Computed values

According to r2SCAN, GaAs (space group F-43m) doped with 6.9×10²⁰ cm⁻³ Hf occupying 3.12% of the Ga sublattice (neutral dopants arranged periodically, fixed undoped r2SCAN cell, without spin-orbit interaction) (remark: not checked against measurements; the band is ill-defined, so it's taken as rigid; the sampled k-points may miss some valleys; dopant states pin the Fermi level, so the carrier count is an estimate) has a Fermi level above the conduction band edge of 0.370 eV.

At the r2SCAN with a full core hole level, an O atom (neighbours Ga at 1.85 Å (which has 4 O), In at 2.06 Å (5 O), In at 2.13 Å (6 O)) in a-InGaZnO4 (defect-free, melt-quenched sample 5, broadened by 1 eV, energy scale aligned to the experimental peak of ZnO) (remark: not checked against measurements; a learned potential made the glass) shows a peak cross-section of the O K-edge absorption (1st of 2 peaks) of 1.02 Mb and a peak cross-section of the O K-edge absorption (2nd of 2 peaks) of 0.79 Mb.

According to optB88-vdW on rev-vdW-DF2 geometries, an ordered monolayer of the amine C4H11N (R-NH2 → RNH2*, R = butyl) on clean silver (111) surface (remark: not checked against measurements; a small difference, which magnifies errors; at one density or more, not every molecule is bonded to the surface) has a reaction energy per added molecule (on going from 3.97 to 4.63 per nm², negative if favourable) of -0.2 eV and a reaction energy per added molecule (on going from 4.63 to 5.56 per nm², negative if favourable) of -1.6 eV.

According to HSE06, an N vacancy near the interface of SiO2 on Si3N4 (model 2) (distance to interface 2 = 6.3 Å, in a-Si3N4, Si coordination number 3) (remark: one site in one model; the defect moves or rebonds away from this site; not converged with the cell's size; this method missed its lab check) has an effective correlation energy U (charge -1) of 1.62 eV and an effective correlation energy U (charge -2) of -0.26 eV.

At the rev-vdW-DF2 level, the band of the rock of CH3 bonded to Al (the higher in wavenumber of 2 such; 2 modes per cell) at the reacting site after the step O-SiMe3* + AlMe3 → O-AlMe2* + SiMe4 (earlier: SiMe3(NMe2) binds at O-H and loses NMe2 as HNMe2) on hydroxylated α-Al2O3(0001), with 15.3 bridging OH per nm² (1.4 nm² cell) (remark: not checked against measurements; the product may have lower forms) shows an infrared intensity (per cell, field normal to the surface) of 14 km/mol.

At the PBEsol on HSE06 geometries level, the beryllium-manganese pair (Be_Ga–Mn_Ga) in wurtzite gallium nitride (charge -1, spin 2, about Cs symmetry, nucleus: Ga with 4 N at 1.92 to 1.96 Å, 3.23 Å from the atom with the most spin, mean of 2 alike) (remark: the isotropic part lacks core polarization) shows an isotropic ⁶⁹Ga hyperfine coupling a of 13.4 MHz and an axial ⁶⁹Ga hyperfine coupling b (A∥ = a + 2b) of 0.72 MHz.

According to PBEsol on r2SCAN+rVV10 geometries, a free-standing TiO2(110) thin film (rutile, P42/mnm, 6 cation layers) (2×1 surface cell, unpassivated surfaces, 1 Zn_Ti and 1 V_O per 38 Å² supercell, dopants in the central layers of the slab) (remark: not checked against measurements) has a solution energy (taking up wurtzite ZnO and giving off rutile TiO2) of 1.503 eV per Zn and a magnitude of the change on doping in the vacuum-level step of 0.29 eV.

At the LAK ΔSCF on r2SCAN geometries level, an added N atom (bonded to 1 Ti at 1.78 Å and 2 Zr at 2.09 to 2.15 Å; 2.0 Å into the amorphous ZrO2 from the electrode's outer plane) at N on O's site (2.0 Å into the amorphous ZrO2 from the electrode's outer plane) in a stack of TiN(001)–amorphous ZrO2–TiN(001) junction with O added at an areal density of 5.2 nm⁻² (remark: atoms' shifts narrowly missed their lab check; one small model of the interface) shows a core-level N 1s binding energy (from the Fermi level, calibrated to one measured line) of 395.27 eV and a core-level N 1s binding-energy shift (relative to the mean line inside the electrode without the defect) of -1.96 eV.

According to r2SCAN on HSE06 geometries, Al on Si's site next to interstitial Na in α-quartz SiO2 (space group P3221) (charge -1, spin 1/2, about C1 symmetry, nucleus: O with 2 Si at 1.59 to 1.73 Å and 1 Na at 2.43 Å, 1.73 Å from the atom with the most spin) (remark: this charge is never the stable one) has a quadrupole coupling eQVzz/h of ¹⁷O of -4.89 MHz and a net spin on the atom (in its Voronoi cell) of 0.020 electrons.

At the PBEsol on HSE06 geometries level, the zinc-hydrogen pair (Zn_Al–H_i) in wurtzite aluminum nitride (charge -1, spin 1/2, about Cs symmetry, nucleus: Al with 4 N at 1.88 to 1.91 Å and 1 H at 1.96 Å, 1.96 Å from the atom with the most spin, mean of 2 alike) (remark: this charge is never the stable one) shows a quadrupole coupling eQVzz/h of ²⁷Al of -1.76 MHz and a net spin on the atom (in its Voronoi cell) of 0.008 electrons.

At the harmonic transition-state theory on optB88-vdW//rev-vdW-DF2 level, the surface reaction CH3CH2OH(ads) → CH2CH2OH(ads) + H(ads) on Mo(110) precovered with 2.3 ethylcyclopentadienyl groups per nm² (simulation cell of 1.75 nm² in the surface plane) (remark: the same calculation in rev-vdW-DF2 missed its lab check on clean surfaces' barriers) shows a log10 of the forward rate constant in s⁻¹ (200 °C) of 2.8, a log10 of the forward rate constant in s⁻¹ (300 °C) of 4.2, a log10 of the forward rate constant in s⁻¹ (400 °C) of 5.3, a log10 of the backward rate constant in s⁻¹ (300 °C, per site at unit coverages) of 4.9 and a log10 of the reaction probability per collision from the gas (300 °C, if the layer doesn't block it) of -6.9.

According to B3LYP-D4/C-PCM, the first transition state in the aqueous cleavage of the Si-Ge bond of SiH2-Ge on an edge of a ten-atom cage cut from silicon and capped with H, as on a (100) face, with Si elsewhere (a cluster model of SiGe) by water (3 further explicit waters, in pure water, direct path with no adduct; at this point: Si-O forms, Si-Ge breaks and 2 H transfers) has a Si-Ge distance (bond to the leaving group) of 2.998 Å, a magnitude of the imaginary frequency of 540 cm-1, a Si-O distance (forming bond) of 1.750 Å and an angle between the forming bond and the bond to the leaving group of 171 degrees.